Calculated properties

Compound & Space group & System & Functional & Computed E$_{gap}$ [eV] \\
\hline
tetragonal GaBP$_{2}$ & P$\bar{4}$m2 & under 4 GPa pressure & evGW0@r²SCAN & 1.3 \\
tetragonal CsAgOsO$_{4}$ & I$\bar{4}$ & lattice fixed to that of CsNaOsO$_{4}$ & HSE06 & 2.0 \\